Simulation summary

tetragonal Mg29In2Te32 [#111] by r²SCAN+rVV10 => formation energy -0.96 eV/atom
monoclinic Cd2SF2 [#9] by r²SCAN+D4 => formation energy -1.72 eV/atom
orthorhombic Sr2La4Cu4O13 [#65] by r2SCAN meta-GGA => formation energy -2.46 eV/atom
NaSr7Ge8O24 [Pm-3m] by r2SCAN meta-GGA => formation energy -2.31 eV/atom
orthorhombic NaHoCd2O4 [#65] by r2SCAN meta-GGA => formation energy -2.16 eV/atom
Mn3(AsO4)2 [P21/c] by r²SCAN+U => formation energy -1.82 eV/atom; vs observed: Mn3(AsO4)2 (phase not stated): formation enthalpy -2366.3 kJ/mol (single crystal, 298.15 K)
tetragonal yttrium tetraboride (YB4) [#127] by r2SCAN meta-GGA => formation energy -0.66 eV/atom; vs observed: formation enthalpy -261.7 kJ/mol (UB4 type, 298 K, reaction calorimetry with Pt)
Ba3In2As4 [Pnnm] by HSEsol => formation energy -1.02 eV/atom